DFT results

formula  space group  system  functional  volume [Å³ per atom]
TiTaNb5N7  I4mm  at 8 GPa  PET-MAD-S 1.6 (machine-learned potential)  10
KLaTi2O6  Pmm2  -  DFT-PBE  12